Computed values

Formula; Symmetry; Case; Method; Remark; Result
SnGeSeTe; R3m; (010) face, 8.3 Å slab; PBEsol; -; ionisation energy 4.68 eV
InRu4Hf5; P4/mmm; -; MS-PBEl; -; electronic density of states near the Fermi level (within about 0.2 eV) 0.389 states/eV per atom
Au4TiMg; Cmmm; (010) face, 12.9 Å slab; MS-PBEl; -; work function Φ 4.89 eV
IrCa4O6; R-3c; strontium at the calcium position (8-fold site), substitution level 1/16; HSE06; -; "calculated widest DOS gap near the Fermi level EF 2.563 eV; calculated energy of the lowest unoccupied state relative to the highest occupied state 1.071 eV; total spin moment per cell 4 μ_B; largest atomic spin magnetic moment 0.580 μ_B"
Zn5AgAu8; I-4; magnesium at the zinc position (site 1 of 2), substitution level 1/10; r2SCAN; -; ΔE_sub -0.54 eV
Ti3C; Immm; (010) surface, 12.5 Å film; r2SCAN; -; surface energy per unit area 1.90 J m-2
CuSbSe; Pmn21; (100) surface, 7.7 Å film; r2SCAN; -; electronic density of states near the Fermi level (within about 0.2 eV) 0.286 states/eV per atom
Zr3O; P6_322; niobium at the zirconium position, substitution level 1/18; r²SCAN-L; doubtful: it includes the strain energy of another functional's geometry; ΔE_sub 0.74 eV
InYO3; P6_3cm; thallium at the indium position, substitution level 1/6; LDA; doubtful: it includes the strain energy of another functional's geometry; ΔE_sub 2.42 eV
NbTa5C6; P-3m1; neutral interstitial boron, 48-atom supercell, referenced to the pure elements; PBEsol; -; E_f 3.34 eV
CrPt6Au; P4/mmm; Ni substituting for Au, 1 in 4; SevenNet-0 (machine-learned potential); -; ΔE_sub -0.17 eV
CuAg6Au5; Immm; -; EAM (force field); -; bulk modulus K 138 GPa